DFT results

Q: What does GGA-PBE give for Tb3Co8Sn4 (P63mc)?
A: The unit-cell edge length a is 8.916 angstrom and the c-axis length is 7.454 angstrom.